r²SCAN gives Gd6SiS7 (space group R3) a theoretical minimum direct band gap of 0.86 eV.

r2SCAN+U gives CoO2 (space group Ima2) a theoretical minimum direct band gap of 1.67 eV.